Calculated properties

CsHf2Te3Se [#11] by r2SCAN+rVV10 → crystallographic density Dx 6.35 g/cm³, formation energy with respect to competing phases -12 meV atom⁻¹, atomization energy per atom 4.70 eV atom⁻¹, N(EF) 0.35 per eV per atom